Ti5Ge3 in P63/mcm, Ir substituting for Ge, 1 in 12
functional: HSEsol
electronic density of states near the Fermi level (within about 0.4 eV): 0.467 states/eV per atom

monoclinic Pb2Ti3O8 in C2/m, monoclinic
functional: PBEsol
ΔHf: -2.54 eV/atom